When polar orthorhombic (Pca21) Hf0.75Zr0.25O2 with Sc on 12.5% of the cation sites and compensating vacancies on 3.12% of the O sites (stress-free, one quasi-random Hf21Zr7Sc4O62 cell) is calculated with r2SCAN+rVV10, the ⟨Z*⟩ of Sc is 3.93 e, the ⟨Z*⟩ of Hf is 5.16 e, the ⟨Z*⟩ of Zr is 5.29 e and the ⟨Z*⟩ of O is -2.60 e.